DFT results

Compound  Space group  System  Method  Remark  Defect formation energy [eV]
TiMo2PtS8  P3m1  neutral S-on-Mo antisite (site 1 of 2), 36-atom cell, from the pure elements  GGA-PBE  doubtful: it includes the strain energy of another functional's geometry  6.3
ZrHfGe2O8  I-4  neutral Li in an interstitial position (Li(i)), 24-atom cell, from the pure elements  GGA-PBE  -  1.3